Calculated properties

RbNa3TiS4 (R3m) | HSE06 | computed bandgap: 3.91 eV
Li4Sr3Ge2As2 (Immm) | r2SCAN+rVV10 | maximum local moment m_max: 0.11 μ_B | magnetization: 0.00 T | energy by which FM order is favored over the best competing order: -29 meV per magnetic atom
Ba2LuBiO6 (R-3) | HSE06 | computed bandgap: 3.58 eV
Ba2Ag2O (P-3m1) | r2SCAN | heat of formation: -1.00 eV/atom